Simulation summary

the aqueous cleavage of the Si-N bond of SiF3-N(SiH3)2 (a cluster model of silicon nitride) by H3PO4 (3 further explicit waters, etchant at 1 mol/L, associative path) was studied in B3LYP-D4/C-PCM (remark: this method missed its lab check; ωB97M-V's Si-N barriers are far below those from measured etch rates), where its Gibbs free energy increase at 25 °C between the two points that define the ωB97M-V barrier equals 37.0 kJ mol⁻¹.
Si2Cl6 adsorbed on a full inhibitor layer of butanethiol (bound by BuSH → C4H9* + S* + ½ H2; 2.7 per nm²) on bare W(110) (1.48 nm² cell, gas at 10 Pa) was studied in transition-state theory on r2SCAN+rVV10 (remark: not checked against measurements; with estimated vibrations), where its log10 of the equilibrium fractional coverage by the intact molecule at 400 °C, ignoring reactions equals -8.9.
HfCl4 adsorbed on bare amorphous Al2O3 (1.11 nm² cell) was studied in transition-state theory on optB88-vdW//r2SCAN+rVV10 (remark: not checked against measurements; one patch of a glass that a learned potential made), where its Arrhenius activation energy of molecular desorption at 250 °C equals 2.77 eV, its log10 of the molecular desorption rate constant in s⁻¹ at 150 °C equals -15.4, its log10 of the molecular desorption rate constant in s⁻¹ at 250 °C equals -9.0, its log10 of the molecular desorption rate constant in s⁻¹ at 350 °C equals -4.8 and its log10 of the molecular desorption rate constant in s⁻¹ at 450 °C equals -1.7.
Within one-shot HSE06 on r2SCAN+rVV10 orbitals and geometries, a free-standing (110) film of 8 cation layers cut from monoclinic (P21/c) HfO2 (with 1 H2O taken up on each face per 38 Å² cell) (remark: not checked against measurements; sensitive to the arrangement of H; the k-mesh can miss a band edge) is found to have an E_vac − E_CBM(bulk) averaged over both faces of 1.90 eV.
Within transition-state theory on PBEsol with r2SCAN+rVV10's prefactor, a single Ir atom adsorbed on Ru(0001) at a biaxial strain of −3% (remark: not checked against measurements) is found to have a jump rate per path along the easiest diffusion direction at 25 °C of 470000 s⁻¹, a jump rate per path along the easiest diffusion direction at 100 °C of 1.1e+07 s⁻¹, a jump rate per path along the easiest diffusion direction at 250 °C of 3.6e+08 s⁻¹ and a jump rate per path along the easiest diffusion direction at 400 °C of 2.6e+09 s⁻¹.
Within CCSD(T)//PBE0-D3(BJ), the gas-phase reaction Cu(acac) + H2O → Cu(OH) + Hacac (acac: acetylacetonato) (remark: not checked against measurements; a large T1 diagnostic) is found to have a 298 K reaction enthalpy of 130.8 kJ mol⁻¹.
Within r2SCAN-D4//ωB97X-D3(BJ), the gas-phase dissociative electron attachment e⁻ + RhF2Cl → RhF2 + Cl⁻ (remark: not checked against measurements) is found to have an E_th (thermochemical, 0 K) of -1.01 eV.
Within r2SCAN + Boltzmann transport with a constant mean free path, I3La4Si4 (C2/m, #12) (r2SCAN structure, axes b < c < a) (remark: this method missed its lab check; without dispersion, so weakly bound layers or chains may lie too far apart; may not be converged; the bands' parts of the mean Hall coefficient nearly cancel, so unequal scattering could change even its sign; so anisotropic that a polycrystal's value can lie far from the mean; numerically unsure, as it hardly conducts in one direction) is found to have an apparent Hall density at T = 295 K based on the magnitude of the average R_H of 0.475 ×10²² cm⁻³.
the aqueous cleavage of the Hf-O bond of Hf(OH)3-OAl(OH)2(H2O) (a cluster model of doped or mixed HfO2) by OH⁻ (3 further explicit waters, etchant at 1 mol/L, hydrolysis) was studied in ωB97M-V/SMD//B3LYP-D4 (remark: this method missed its lab check; the metal has fewer neighbors than in many solids, so may react far more easily than its film; the metal may hold too few waters; ωB97M-V's barriers on metals are below measured ones; forms with a further bridge, which can be much lower, were left out), where its Δ‡G at 25 °C (greatest increase from the reactants or any preceding local minimum) equals 46.6 kJ mol⁻¹ and its log10 of the Eyring rate constant per bond (s⁻¹) at 25 °C and 1 M etchant equals 4.6.
gaseous Rh(CO)(CNMe)⁻ (singlet, anion of: carbonyl(methyl isocyanide)rhodium) was studied in ωB97X-D3(BJ), where its Hirshfeld charge of the rhodium atom equals -0.16 e, its Hirshfeld fragment charge of CO equals -0.41 e and its Hirshfeld charge on the methyl isocyanide ligand equals -0.44 e.
Within r2SCAN+rVV10, anatase TiO2 with 1 Sc for Ti and 1 F for O in 8 formula units (lowest arrangement found, stress-free, space group Cmm2) (remark: not checked against measurements) is found to have an average length of the bonds to titanium of 1.936 Å, a Ti effective coordination number of 5.8, an average length of the bonds to scandium of 2.083 Å and a Sc effective coordination number of 5.8.
Within rev-vdW-DF2, a layer of adsorbed acetylacetonate ligands on the Al/Ir-terminated IrAl(110) surface (1.79 nm² cell, acac: acetylacetonate) is found to have a Φ(θ = 0.6 nm⁻²) of 4.63 eV, an average Bader charge per adsorbate at a coverage of 0.6 nm⁻² of -1.27 e, a Φ(θ = 1.1 nm⁻²) of 4.25 eV, an average Bader charge per adsorbate at a coverage of 1.1 nm⁻² of -1.32 e, a Φ(θ = 1.7 nm⁻²) of 4.35 eV and an average Bader charge per adsorbate at a coverage of 1.7 nm⁻² of -1.68 e.
Within r2SCAN, wurtzite GaN doped with 16.7% Gd on the cation sites (stress-free, one quasi-random Ga40Gd8N48 cell, uniform polarization reversal through the layered hexagonal structure) (remark: not checked against measurements) is found to have a barrier height for polarization switching of 380.7 meV per formula unit and a total energy change on polarization reversal with the dopant configuration frozen of 4.2 meV per formula unit.
An unsupported Ø 0.65 nm nanowire with [100] axial orientation, made of Al3Ti (I4/mmm, #139) (D022 structure, 8 atoms per repeat, as Al6Ti2, 300 K, current along the wire) was studied in PBEsol on rescaled r2SCAN geometries (remark: not checked against measurements), where its ballistic electrical conductance for a chemical potential shift of -0.2 eV equals 2.84 G₀, its ballistic electrical conductance for a chemical potential shift of -0.1 eV equals 2.79 G₀, its ballistic electrical conductance for a chemical potential shift of +0.1 eV equals 2.49 G₀ and its ballistic electrical conductance for a chemical potential shift of +0.2 eV equals 2.71 G₀.
Within r2SCAN+rVV10, a rearranged form of amorphous Si3N4 with F and NH, after replacing 0.9 N per nm² by 3 F each (1.16 nm² cell) (remark: one patch of a glass that a learned potential made) is found to have an E_v of the slab's upper half relative to E_vac of -6.78 eV and a conduction band edge of the slab's upper half on the absolute (vacuum) scale of -2.41 eV.
An unsupported Ø 2.66 nm nanowire with [110] axial orientation, made of Al (Fm-3m, #225) (99 atoms per repeat) was studied in r2SCAN, where its g(E_F), electronic density of states per atom at the Fermi level equals 0.360 states/(eV atom).
Within ωB97M-V/SMD//B3LYP-D4, the first transition state in the aqueous cleavage of the Si-O bond of Si(OH)F2-OSiH3 (a cluster model of SiO2) by HF2⁻ (3 further explicit waters, etchant at 1 mol/L, associative path; at this point: Si-F forms) is found to have a Wiberg index of the scissile Si–O bond to the leaving group of 0.74, an IAO atomic charge at the Si centre of 2.02 e, an IAO-derived partial atomic charge on the O being displaced of -1.02 e and a Si-F Wiberg bond order (forming bond) of 0.15.
scandium and niobium co-doped o-ZrO2 (Pbcn), dopant contents 12.5% Sc and 12.5% Nb of cation sites (stress-free, one quasi-random Zr24Sc4Nb4O64 cell) was studied in r2SCAN+rVV10, where its crystal volume per cation-sublattice site equals 36.32 Å3.
Within RPBE, Cu at a substitutional site (Cu_Ni) in fcc Ni is found to have an on-site magnetic moment of the solute of 0.0 μB and a ΔM_tot (defective minus pristine cell) of -1.0 μB.
the gas-phase dissociation Fe(C4H6)(CO)3 → Fe(CO)3 + 1,3-C4H6 (ligand: butadiene) was studied in ωB97M-V//ωB97X-D3(BJ) (remark: not checked against measurements; the double hybrid and the other functionals disagree), where its BDE at 0 K equals 2.33 eV.
A complex of a substitutional Al impurity at the Ga site and the O self-interstitial (Al_Ga–O_i) in GaInO4Zn (P2/m, #10) (Ga and Zn ordered in rows, charge +2) was studied in r2SCAN (remark: such values missed their lab check), where its initial-state O 1s ΔBE referenced to the defect-free host (1 atom, distance to defect center 1.2 Å, algebraic minimum over 2 nonequivalent sites at that distance) equals 3.51 eV, its initial-state O 1s core-level binding energy shift relative to the pristine crystal for an atom 1.2 Å from the defect center (higher value of 2 inequivalent site types at that distance) equals 5.46 eV, its O 1s XPS binding energy shift from the pristine host (initial-state approximation, one atom 1.3 Å away from the defect center) equals 3.10 eV, its O 1s XPS binding energy shift from the pristine host (initial-state approximation, one atom 2.2 Å away from the defect center) equals 0.48 eV, its O 1s XPS binding energy shift from the pristine host (initial-state approximation, one atom 2.5 Å away from the defect center) equals 0.48 eV and its O 1s XPS binding energy shift from the pristine host (initial-state approximation, one atom 2.8 Å away from the defect center) equals 1.14 eV.
the gas-phase dissociative ionization e⁻ + Fe(CO)3(NCMe) → Fe(CO)3⁺ + MeCN + 2 e⁻ (NCMe: acetonitrile) was studied in ωB97M-V//ωB97X-D3(BJ) (remark: not checked against measurements; far from the other functionals), where its E_th (thermochemical, 0 K) equals 7.79 eV.
Within r2SCAN+rVV10//rev-vdW-DF2, surface scission of the Ni–CH3C(O)CHC(CH2)O bond, Ni(CH3C(O)CHC(CH2)O)* → Ni* + CH3C(O)CHC(CH2)O*, on NiSi(111) with mixed Ni/Si termination (remark: this method puts whole depositions too far uphill) is found to have a reaction energy with each species adsorbed separately of -0.64 eV.
W in an interstitial position (W_i) in wurtzite GaN (charge +3, spin 1/2, about Cs symmetry, nucleus: Ga with 4 N at 1.90 to 1.97 Å, 2.95 Å from the atom with the most spin, mean of 2 alike) was studied in HSE06 (remark: the isotropic part lacks core polarization), where its isotropic hyperfine parameter a(⁶⁹Ga) equals 110 MHz and its axial hyperfine coupling constant b of ⁶⁹Ga (with A∥ = a + 2b) equals 4.19 MHz.